Task: estimate the r2SCAN result for Cr solute at the Σ11 (113)/[1-10] symmetrical tilt grain boundary of bcc Mo (solute on the Mo site 2.0 Å away from the interface plane, boundary area of 0.99 nm² per solute atom) (remark: this method missed its lab check).
Answer: segregation energy from a substitutional site in bulk Mo (negative if bound) -0.20 eV

Task: estimate the r2SCAN ΔSCF on r2SCAN+rVV10 geometries result for a surface Hf atom (bonded to 6 O, and to O of the adsorbate; 1.9 Å below the adsorbate-free surface's top heavy atom) beside reacted hexafluoroacetylacetone (enol) (split into C5HF6O2 (on Hf) and H (on O)) on (-111)-oriented monoclinic HfO2 with a hydroxylated surface holding 2.3 terminal OH, 2.3 bridged OH and 2.3 H2O per square nanometre (adsorbate coverage of 0.76 per nm²) (remark: its lab check passed, but had no case like this; its calibration, in a metal, may not carry over; other products may be lower; less sure for a transition metal in a compound).
Answer: core-level Hf 4f7/2 binding energy (from the vacuum level of the adsorbate-free surface, calibrated to one measured line) 21.34 eV

Task: estimate the HSE06-D3(BJ)//r2SCAN+rVV10 result for the etch step (*Si)3SiBr + H2O(g) → (*Si)2SiBr(OH) + *SiH (H2O breaking the Si-Si back bond) on Si(111) with a single hydrogen atom chemisorbed on each first-layer silicon atom (A_cell = 1.15 nm²) (remark: its k-points omit Γ, so the gap may be too wide).
Answer: theoretical gap of the thin slab with its surface states (before the step) 1.85 eV, highest occupied level of the slab (before the step, relative to vacuum) -5.50 eV, lowest unoccupied level of the slab (before the step, relative to vacuum) -3.65 eV, theoretical gap of the thin slab with its surface states (after the step, with any gaseous product gone) 1.91 eV, highest occupied level of the slab (after the step, with any gaseous product gone, relative to vacuum) -5.40 eV and lowest unoccupied level of the slab (after the step, with any gaseous product gone, relative to vacuum) -3.48 eV

Task: estimate the r2SCAN molecular dynamics result for one impact of a neutral 25 eV Ar atom on α-cristobalite SiO2(101) with 2.4 –O–Si(CH₃)₃ and 2.4 OH per nm² (incident along the normal, on a line that passes 1.79 Å from H 0.4 Å above the top and 1.19 Å from H 0.1 Å below the top, slab at 0 K, depths below the host's highest atom, negative above it) (remark: one trajectory, not a mean).
Answer: distance from the projectile to its nearest atom (at 38.1 fs) 2.31 Å, distance from the projectile to its nearest atom (at 44.5 fs) 2.44 Å, distance from the projectile to its nearest atom (at 61.5 fs) 1.72 Å, distance from the projectile to its nearest atom (at 83.7 fs) 2.14 Å, distance from the projectile to its nearest atom (at 158.7 fs) 2.14 Å and distance from the projectile to its nearest atom (at 259.2 fs) 2.34 Å

Task: estimate the PBEsol ΔSCF on r2SCAN+rVV10 geometries result for a surface Zn atom (bonded to 3 O, and to C of the adsorbate; 1.2 Å below the adsorbate-free surface's top heavy atom) beside intact adsorbed acetylacetone (enol) on hydroxylated w-ZnO(0001) with a bridging OH coverage of 5.6 nm⁻² (adsorbate coverage of 0.92 per nm²) (remark: the slab has an unscreened polarization field; the slab's own field lowers the top's lines by roughly 0.2 eV against the substrate's; at best metastable, as a reacted form is lower; a bond of the surface opens).
Answer: core-level Zn 2p3/2 binding-energy shift (relative to the substrate's own line) 0.26 eV

Q: What does optB88-vdW//rev-vdW-DF2 give for the reaction HI* → H* + I* on Ru/Si-terminated CsCl-type RuSi(110) precovered with 5.1 I per nm² (slab cell with a surface area of 0.97 nm²) (remark: the same calculation in rev-vdW-DF2 missed its lab check on clean surfaces' barriers; any barrier to entering the layer is left out)?
A: The energy of the transition state relative to the gas-phase reactant is -0.27 eV.

Q: What does rev-vdW-DF2 give for the band of the symmetric Si-C stretch of CH3 bonded to Si (one mode per cell) at the reacting site after the step SiMe3* → SiMe2* + Me* (earlier: SiMe3(NMe2) dissociates at its bond to NMe2) on bare aluminum (111) substrate (1.1 nm² per periodic cell) (remark: such values missed their lab check in r2SCAN+rVV10; the product may have lower forms)?
A: The harmonic wavenumber is 596 cm-1.

Task: estimate the ωB97M-V/SMD//B3LYP-D4 with no outer waters result for the aqueous conversion of [VF5(H2O)]⁻ (octahedral, doublet) to [VF5]⁻ (trigonal bipyramidal, doublet) (H₂O(l) used to balance the equation) (remark: not checked against measurements).
Answer: standard Gibbs energy change at 25 °C 14.8 kJ/mol

Q: What does HSE06 on r2SCAN geometries give for a Ga atom (bonded to 4 O; 3.98 Å from the defect) at an O vacancy holding one H (charge +1; as H on metal; the missing O was bonded to 1 Ga and 3 Zn; nearest metals Ga at 1.9 Å, Zn at 2.0 Å, Zn at 2.5 Å, Zn at 2.6 Å and Zn at 3.5 Å) in amorphous ternary oxide containing gallium and zinc in a mole ratio of 1 to 2 (remark: such values missed their lab check; a learned potential made the glass)?
A: The quadrupole coupling C_Q of ⁷¹Ga is 12.7 MHz.

Task: estimate the r2SCAN+rVV10 result for a C atom (bonded to 2 H, C and S) of intact adsorbed EtSH on bare (10-10)-oriented β-Si3N4 surface (adsorbate coverage of 0.76 per nm²).
Answer: bond length C-H 1.09 Å, bond length C-C 1.51 Å, bond length C-S 1.86 Å and height above the adsorbate-free surface's top heavy atom 2.8 Å

Q: What does RPBE give for an individual Mn adatom at the Hf(0001) B-step with triangular microfacets (remark: the same calculation in r2SCAN+rVV10 missed its lab check on barriers; functionals disagree on its spin)?
A: The hopping barrier on the upper terrace is 0.093 eV, the hopping barrier along the step's foot is 0.139 eV, the barrier for descending the step by a hop, from its upper edge is 0.876 eV, the Ehrlich-Schwoebel barrier by a hop (descent saddle less terrace saddle) is 0.864 eV, the barrier for descending the step by exchange, from its upper edge is 0.579 eV and the Ehrlich-Schwoebel barrier by exchange (descent saddle less terrace saddle) is 0.567 eV.

Q: What does r2SCAN + T-matrix and Boltzmann transport give for Er on Zn's site in ZnInGaO4 in R3m (ordered model, charge +1, no free-carrier scattering, 1e20 defects/cm³) (remark: this method missed its lab check on dopants that give free carriers; the real, disordered material conducts heat much less well)?
A: The mean phonon-defect scattering rate from the mass change alone (1.5 THz) is 2.6 ns⁻¹.

Task: estimate the G0W0@ωB97X-D3(BJ)//ωB97X-D3(BJ) result for gaseous Sc(OH)2 (name: dihydroxoscandium) (remark: not checked against measurements).
Answer: binding energy of occupied level 7 (counted from the highest, with levels of like energy grouped) 38.6 eV and binding energy of occupied level 8 (counted from the highest, with levels of like energy grouped) 39.1 eV

Task: estimate the DD-r2SCAN result for a substitutional C impurity at the Al site in 2H-aluminum nitride (spin magnetic moments of 1 and 0 μB in charge states -2 and -3, respectively, metastable in charge state -3) (remark: it has rearranged away from the named sites; one charge is never the lowest (negative U); such values missed their lab check).
Answer: relaxation energy (charge -2, from the geometry of charge -3) 1.33 eV and relaxation energy (charge -3, from the geometry of charge -2) 2.07 eV

Q: What does LDA on r2SCAN+rVV10 geometries give for a shorted Hf0.5Zr0.5O2-based FeCAP (Pca21 phase, (111) orientation) with Ir(111) electrodes (6 cation planes thick, ordered alloy, fcc Ir strained to fit the film, abrupt single-domain model, polarization counted from cubic fluorite, polarized from bottom to top, with one O vacancy just under cation plane 6 from the bottom (by its place in the cubic fluorite), on a site that is fourfold in the bulk, one per 45 Å², neutral cell) (remark: not checked against measurements)?
A: The vacancy formation energy (relative to O2 at 0 K, uncorrected) is 5.44 eV.

Task: estimate the optB88-vdW//rev-vdW-DF2 result for Al(Me-amd)I2 adsorbed on Al/Cu-terminated η2-CuAl(001) (axes b < c < a) (Me-amd: N,N'-dimethylacetamidinate) (remark: the same calculation in rev-vdW-DF2 missed its lab check).
Answer: adsorption energy (negative if bound) -2.93 eV and formation energy (against Al(s), CH4(g), NH3(g), HI(g) and H2(g)) -2.06 eV

Task: estimate the HSE06 result for a near-interface oxygen interstitial in SiO2/4H-SiC(11-20) (0.6 Å from interface 1 in a-SiO2, bonded to 2 Si for q = +2 and to 2 Si for q = -2) (remark: one site in one model; the defect moves or rebonds away from this site; this method missed its lab check).
Answer: transition level above valence band of 4H-SiC (+2/0) 1.02 eV, transition level below conduction band of 4H-SiC (+2/0) 2.11 eV, transition level above valence band of amorphous SiO2 (+2/0) 3.42 eV and transition level below conduction band of amorphous SiO2 (+2/0) 4.05 eV

Q: What does PBEsol on HSE06 geometries give for a substitutional Os impurity at the Al site in α-alumina (charge -2, spin 1/2, about C1 symmetry, nucleus: Os with 6 O at 2.08 to 2.39 Å, part of the defect and with the most spin) (remark: this charge is never the stable one)?
A: The net spin on the atom (in its Voronoi cell) is 0.562 electrons.

Q: What does DD-RSH-CAM give for a substitutional Ca impurity at the Al site in rhombohedral lanthanum aluminate in R-3c (remark: r2SCAN misplaces the host's 4f levels; a charge may not be stable; the carriers may be the host's own; the host's gap may be too wide; this method missed its lab check)?
A: The transition level above valence band (+1/0) is 1.23 eV and the transition level below conduction band (+1/0) is 5.18 eV.

Q: What does r2SCAN ΔSCF on r2SCAN+rVV10 geometries give for a C atom (in a molecule with no bond to the surface; bonded to 3 H and Al; one of 2 alike) of intact adsorbed AlMe2(OiPr) on H-covered Ru(0001) (θ = 1 ML, fcc sites) (adsorbate coverage of 0.99 per nm²) (remark: its lab check passed, but had no case like this; at best metastable, as a reacted form is lower)?
A: The core-level C 1s binding energy (from the Fermi level, calibrated to one measured line) is 282.93 eV.

Task: estimate the LAK on r2SCAN geometries result for an O atom (bonded to 3 In and 1 Ga; 3.77 Å from the defect) at an O vacancy (charge 0; the missing O was bonded to 3 In and 1 Ga; nearest metals In at 2.0 Å, In at 2.1 Å, In at 2.1 Å, Ga at 2.3 Å and Ga at 4.0 Å) in amorphous ternary oxide containing indium and gallium in a mole ratio of 2 to 1 (remark: such values missed their lab check; a learned potential made the glass; it may ionize in a larger cell).
Answer: quadrupole coupling C_Q of ¹⁷O 2.51 MHz

Task: estimate the PBEsol result for the band of the bend of GeH bonded to three Ge (10 modes per cell) at the reacting site before the step Ge-H* + Hf(NEtMe)4 → Ge-Hf(NEtMe)3* + HNEtMe on Ge(100)-(2×1), with one H on each dimer atom (1.3 nm² cell) (remark: not checked against measurements).
Answer: infrared intensity (per cell, field normal to the surface) 1.1 km/mol

Task: estimate the r2SCAN on HSE06 geometries result for a complex of a substitutional C impurity at the O site and a substitutional La impurity at the Hf site in HZO in Pc (polar o-phase, (001) planes stacked Hf/Zr/Hf/Zr, q = 0, spin state S = 1/2, O site with a first shell of 2 Hf + 2 Zr at d_avg = 2.19 Å, local symmetry ~C1) (remark: this charge is never the stable one).
Answer: net spin on all the C atoms 0.59 electrons, net spin on all the Hf atoms 0.03 electrons, net spin on all the La atoms 0.02 electrons, net spin on all the O atoms 0.28 electrons and net spin on all the Zr atoms 0.09 electrons

Q: What does r2SCAN give for a complex of a substitutional Li impurity at the Ga site and a substitutional S impurity at the O site in monoclinic gallium oxide (charge 0, Ga position with CN 4 and d(Ga–O) = 1.84–1.87 Å, plus O position with CN 3 and d(O–Ga) = 1.84–1.94 Å) (remark: such values missed their lab check)?
A: The initial-state O 1s binding-energy shift from the perfect crystal (one atom 1.3 Å from the defect's centre) is 0.92 eV, the initial-state O 1s binding-energy shift from the perfect crystal (one atom 2.0 Å from the defect's centre) is -1.48 eV, the initial-state O 1s binding-energy shift from the perfect crystal (one atom 2.1 Å from the defect's centre) is -1.16 eV, the initial-state O 1s binding-energy shift from the perfect crystal (one atom 3.3 Å from the defect's centre, the lower in value of 2 sorts there) is -0.19 eV, the initial-state O 1s binding-energy shift from the perfect crystal (one atom 3.3 Å from the defect's centre, the higher in value of 2 sorts there) is 0.19 eV and the initial-state O 1s binding-energy shift from the perfect crystal (one atom 3.4 Å from the defect's centre) is 0.15 eV.